First-principles data

Crystal & Symmetry & System & Method & Result \\
\hline
CuCo2S4 & Fd-3m & - & PBEsol & density of states within about 0.4 eV of the Fermi energy 0.507 states/eV per atom \\
M-TaYO4 & - & - & PBE & energy per atom referenced to the P-4m2 structure -248.8 meV/atom \\
Sc4RuZnGa2 & R-3m & -1.5% uniaxial strain along [0001] & PBEsol & avg. transverse strain εT 0.287 % \\
SnAu3 & Pm-3m, #221 & - & PBEsol & E_form -0.03 eV/atom \\